| formula | case | functional | remark | total reaction energy per atom removed [eV] |
|---|---|---|---|---|
| ScF3(100) at its sixfold site | reaction Sc* + 3 F* + 3 Ga(NMe2)3(g) → Sc vacancy + Sc(NMe2)3(g) + 3 GaF(NMe2)2(g) at a top Sc atom (originally bonded to 6 F), 1.62 nm² cell | r²SCAN+rVV10 | this method missed its lab check on which materials etch; includes a rearrangement of the surface; the vacancy's form may be peculiar to r2SCAN+rVV10 | 6.47 |
| NiF2(110) | reaction Ni* + 2 F* + PMe3(g) → Ni vacancy + NiF2(PMe3)(g) at a top Ni atom (originally bonded to 5 F), 1.20 nm² cell | rev-vdW-DF2//r²SCAN+rVV10 | not checked against measurements; a structure isn't fully relaxed; another spin state is close in energy | 2.26 |